| crystal | symmetry | theory | result |
|---|---|---|---|
| Ir3Rh2AgSb4Te8 | P-3 | r²SCAN+rVV10 | cohesive energy 4.20 eV/atom; density of states at the Fermi energy 0.182 per eV per atom |
| ordered Mg0.75Cd0.25Sb2 | C222 | r²SCAN+rVV10 | cohesive energy 2.61 eV/atom |